Mg1 Se4 Sn1 Zn2 in I-42m by SCAN+rVV10 (remark: doubtful: the cell and its end members may not have kept one structure) → ΔE_mix vs. I-42m Zn3SnSe4 and I-42m Mg3SnSe4 14.89 meV atom⁻¹